Calculated properties

Q: What does RPBE//rev-vdW-DF2 give for the reaction Ru(cod)(CO)3* + O* → Ru(cyclo[CCH2CH2CHCHCH2CH2CH])(CO)3* + OH* on Ru(0001) (cod: 1,5-cyclooctadiene) (remark: a ligand is bound by another atom than usual; only an estimate, as no saddle converged)?
A: The energy barrier measured from the isolated adsorbed reactants is 2.11 eV.

Task: estimate the r²SCAN+rVV10//rev-vdW-DF2 result for the reaction Mo((CH3)3CN)2Cl2* + Si(CH3)3* → Mo((CH3)3CN)2Cl* + SiCl(CH3)3* on Mo(110) (remark: the same calculation in rev-vdW-DF2 missed its lab check).
Answer: energy barrier measured from the isolated adsorbed reactants 2.22 eV